Simulation summary

Q: What does DFT (PBEsol) give for FePtMn2Co2Ni2 in Amm2 (1 + 1 superlattice)?
A: The calculated density is 10.84 g/cc, the mean nearest-neighbour (NN) spacing is 2.461 Å, the unit-cell edge length a is 4.147 Å, the unit-cell edge length b is 5.098 Å, the lattice parameter c is 8.638 Å and the mean separation ⟨d⟩ between nickel and its 12 closest neighbors is 2.526 Å.

Q: What does r2SCAN+D3(BJ) give for NbSeS in R3m (4/4 superlattice)?
A: The calculated density is 5.465 g/cc, the mean nearest-neighbour (NN) spacing is 2.535 Å, the unit-cell edge length a is 3.393 Å, the lattice parameter c is 74.58 Å, the mean separation ⟨d⟩ between selenium and its 3 closest neighbors is 2.585 Å and the mean separation ⟨d⟩ between sulfur and its 3 closest neighbors is 2.487 Å.

Task: estimate the DFT (r2SCAN) result for AgLaPdPtAl2 in P2/c (2/2 superlattice).
Answer: calculated density 8.562 g/cc, mean nearest-neighbour (NN) spacing 2.681 Å, unit-cell edge length a 7.089 Å, unit-cell edge length b 8.730 Å, lattice parameter c 7.550 Å and β angle of the conventional unit cell 90.02 degrees

Task: estimate the DFT (r2SCAN) result for KFeO3 in Pm-3m.
Answer: calculated density 4.256 g/cc, mean nearest-neighbour (NN) spacing 2.069 Å, unit-cell edge length a 3.821 Å and mean separation ⟨d⟩ between iron and its 6 closest neighbors 1.910 Å

Q: What does DFT (r2SCAN) give for Ti2Al3Pt3 in R-3m (1 + 1 superlattice)?
A: The calculated density is 10.48 g/cc, the mean nearest-neighbour (NN) spacing is 2.738 Å, the unit-cell edge length a is 5.623 Å, the lattice parameter c is 13.23 Å, the mean separation ⟨d⟩ between aluminum and its 12 closest neighbors is 2.775 Å and the mean separation ⟨d⟩ between platinum and its 12 closest neighbors is 2.775 Å.

As measured, YGe2 (P6/mmm) has a = 3.935, c = 4.139 Å (AlB2 type).
Q: What does DFT (r2SCAN) give for YGe2 in P6/mmm?
A: The calculated density is 6.021 g/cc, the mean nearest-neighbour (NN) spacing is 2.744 Å, the unit-cell edge length a is 4.365 Å, the lattice parameter c is 3.915 Å and the mean separation ⟨d⟩ between germanium and its 3 closest neighbors is 2.520 Å.

Task: estimate the DFT (r2SCAN) result for W2Rh4CuNi in P4/mmm (1 + 1 superlattice).
Answer: calculated density 13.79 g/cc, mean nearest-neighbour (NN) spacing 2.655 Å, unit-cell edge length a 3.854 Å, lattice parameter c 7.305 Å, mean separation ⟨d⟩ between copper and its 12 closest neighbors 2.679 Å and mean separation ⟨d⟩ between nickel and its 12 closest neighbors 2.678 Å

Q: What does DFT (r2SCAN) give for ScGaInAlN4 in P1 (2 + 2 superlattice)?
A: The calculated density is 5.062 g/cc, the mean nearest-neighbour (NN) spacing is 1.962 Å, the unit-cell edge length a is 5.273 Å, the unit-cell edge length b is 5.819 Å, the lattice parameter c is 6.682 Å and the mean separation ⟨d⟩ between scandium and its 4 closest neighbors is 2.106 Å.

Q: What does DFT (r2SCAN) give for W2IrPt in Pmm2 (1 + 1 superlattice)?
A: The calculated density is 20.75 g/cc, the mean nearest-neighbour (NN) spacing is 2.743 Å, the unit-cell edge length a is 2.757 Å, the unit-cell edge length b is 4.472 Å, the lattice parameter c is 4.899 Å and the mean separation ⟨d⟩ between platinum and its 12 closest neighbors is 2.776 Å.

Q: What does DFT (r2SCAN) give for BaPbZn2Sb2F2 in P4mm (1 + 1 superlattice)?
A: The calculated density is 6.780 g/cc, the mean nearest-neighbour (NN) spacing is 2.664 Å, the unit-cell edge length a is 4.348 Å, the lattice parameter c is 9.807 Å, the mean separation ⟨d⟩ between lead and its 4 closest neighbors is 2.673 Å and the mean separation ⟨d⟩ between barium and its 4 closest neighbors is 2.572 Å.

Task: estimate the DFT (r2SCAN) result for TiRh2 in C2/m.
Answer: calculated density 9.848 g/cc, mean nearest-neighbour (NN) spacing 2.636 Å, unit-cell edge length a 8.496 Å, unit-cell edge length b 3.870 Å, lattice parameter c 5.360 Å and β angle of the conventional unit cell 103.8 degrees

Task: estimate the DFT (r2SCAN) result for Mo6MgCd in P-4m2 (2 + 2 superlattice).
Answer: calculated density 9.217 g/cc, mean nearest-neighbour (NN) spacing 2.561 Å, unit-cell edge length a 5.033 Å, lattice parameter c 10.13 Å, mean separation ⟨d⟩ between magnesium and its 12 closest neighbors 2.805 Å and mean separation ⟨d⟩ between cadmium and its 12 closest neighbors 2.835 Å